First-principles data

According to rMS-RPBEl, In3YSb2Se6 (Cm) has a harmonic mean of the directional hole effective masses of 1.035 mₑ.
According to PBEsol, RbAuSeS (Pmc21) has a K_0 of 24 GPa.
At the MACE-MPA-0 (machine-learned potential) level, AgAlO2 (Pna21) shows a formation energy of -2.0 eV atom⁻¹.
According to PBEsol on HSE06 bands + spin-orbit coupling, Li3YAs2 (P-3m1) has an orientation-averaged electron mobility at 300 K of 143.4 cm²/Vs, an electron mobility in the ab plane at 300 K of 157.5 cm²/Vs, an electron mobility parallel to c at 300 K of 115.2 cm²/Vs, a direction-averaged hole drift mobility at 300 K of 172.5 cm²/Vs, an in-plane (ab) hole mobility at 300 K of 99.13 cm²/Vs and a hole mobility parallel to c at T = 300 K of 319.3 cm²/Vs.
At the r²SCAN level, TlCoCl3 (P63/mmc) (biaxially strained by -2.4% in the (10-10) plane, cell otherwise fixed) (remark: doubtful: the cells may be in different spin or electronic states, so their differences needn't come from the stated change) shows a lowest optical phonon frequency at Γ (imaginary shown as negative) of -175.3 cm⁻¹.
At the PBEsol+SOC level, Mn2As (P4/nmm) (+3% uniaxial strain along [100]) shows a mean density of states in a window of roughly ±0.2 eV centred on E_F of 1.023 states/eV per atom, a maximum site-projected spin moment of 3.515 μ_B and a largest orbital moment magnitude on any atom of 0.017 μ_B. Experiment gives unstrained Mn2As (Cu2Sb (C38) type, P4/nmm) an ordered moment of 3.5 μB (for Mn, 298 K, B site, neutron diffraction).
According to HSE06, CaPt2Sn (P4/mmm) has a K_0 of 113 GPa.
At the PBEsol level, VGe2 (P6222) (constrained to the TiGe2 lattice) (remark: doubtful) shows a magnetization M of 0.0 μB per atom.